Computed values

At the PBEsol level, the (010) surface of indium(I) iodide [Cmcm] (slab thickness = 18.7 Å) shows an electron affinity of 3.40 eV.

At the PBEsol level, the (101) surface of In2Ba3O6 [I4/mmm] (slab thickness = 8.2 Å) shows an electron affinity of 3.49 eV.

At the revPBE+D3(BJ) level, an isolated sheet of Bi2Sb2SeTe5 (remark: doubtful) shows an electron affinity of 4.40 eV.

According to PBEsol, the (110) surface of zincblende cadmium sulfide (slab thickness = 12.4 Å) has an electron affinity of 4.51 eV. In the lab, CdS (P63mc) shows an electron affinity of 4.5 eV.

According to LDA, the (11-20) surface of SnPb2SSe2 [P3m1] (slab thickness = 8.6 Å) has an electron affinity of 3.97 eV.

At the PBE level, the (11-20) surface of wurtzite BeO [P63mc] (5.4 Å film) shows an electron affinity of 0.57 eV. In experiments on BeO (P63mc), the electron affinity is 1.5 eV.

According to PBE, a neutral S vacancy (site 1 of 2) in a sheet of arsenic trisulfide (30 atoms/cell) has an electron affinity of 4.10 eV.

At the PBEsol level, the (0001) surface of ilmenite-type lithium tantalate (slab thickness = 14.5 Å) shows an electron affinity of 2.36 eV.

According to r2SCAN+D3(BJ), the (010) surface of MgZnO2 [C2/m] (7.5 Å film) has an electron affinity of 3.54 eV.

According to r2SCAN+D3(BJ), a film with its surfaces parallel to the (11-20) planes of Cd2PCl (approximately 9 Å thick, indexed in the unit cell of the ordered structure) has an electron affinity of 4.27 eV.

At the HSE06@PBE level, the (110) surface of BC2N [P2221] (slab thickness = 7.7 Å) shows an electron affinity of 4.33 eV.

According to PBE+D3(BJ), an isolated sheet of Janus PtSSe [P3m1] (N = 2 layers) (remark: doubtful) has an electron affinity of 4.28 eV.

At the r2SCAN+D3(BJ)-ATM level, an isolated sheet of Mo3S4Se2 [Cm] (layer count 1) (remark: doubtful) shows an electron affinity of 4.37 eV.

At the PBE level, the (11-20) surface of Al2InN3 [P3m1] (slab thickness = 4.9 Å) shows an electron affinity of 4.22 eV.

At the PBEsol level, the (110) surface of NbNO [I41md] (4.2 Å film) shows an electron affinity of 4.57 eV.

At the HSE06 level, the (11-20) surface of strontium cerate [P3m1] (slab thickness = 5.8 Å) shows an electron affinity of 1.48 eV.

According to HSE06, an isolated sheet of Mo2W2Se6TeS (remark: doubtful) has an electron affinity of 3.75 eV.

According to PBE+SOC, the (010) surface of Ga3P2As [Imm2] (slab thickness = 5.8 Å) has an electron affinity of 4.94 eV.

At the PBEsol+D3(BJ) level, an isolated sheet of GaCuBr4 [P2/m] (N = 2 layers) shows an electron affinity of 4.66 eV.

At the PBEsol level, the (11-20) surface of InAuTe2 [R3m] (slab thickness = 9.1 Å) shows an electron affinity of 4.30 eV.

At the PBE level, the (100) surface of Ca4P2O [I4/mmm] (slab thickness = 4.5 Å) shows an electron affinity of 1.98 eV.

At the LDA level, the (11-20) surface of Al2InBSb4 [R3m] (slab thickness = 10.5 Å) shows an electron affinity of 4.43 eV.

At the revPBE+D3(BJ) level, the (110) surface of Rb2ClI [P4/mmm] (5.8 Å film) shows an electron affinity of 0.62 eV.

At the revPBE+D3(BJ) level, an isolated sheet of SnSSe [P3m1] (N = 3 layers) (remark: doubtful) shows an electron affinity of 4.88 eV.